Simulation summary

At the RPBE ΔSCF on r²SCAN+rVV10 geometries level, a surface Mo atom (bonded to O, H and 10 Mo; 1.2 Å below the adsorbate-free surface's top heavy atom) beside the adsorbed product of the step MeOH → OMe* + H* (MeOH dissociates at a bond to H) on Mo(110) with one threefold-site O atom per two top-layer Mo atoms (2×1 periodicity) (adsorption density 0.89 nm⁻²) (remark: the product may have lower forms) shows a core-level Mo 3d5/2 binding energy (from the Fermi level, calibrated to one measured line) of 228.05 eV and a core-level Mo 3d5/2 binding-energy shift (relative to the substrate's own line) of 0.16 eV.